DFT results

Mg2PN3 [Cmc2_1], Sc_Mg / HSE (remark: further charges may be stable) / transition level above valence band (+1/0): 3.94 eV / transition level below conduction band (+1/0): 1.13 eV / transition level above valence band (0/-1): 4.50 eV / transition level below conduction band (0/-1): 0.56 eV / transition level above valence band (-1/-3): 4.80 eV / transition level below conduction band (-1/-3): 0.27 eV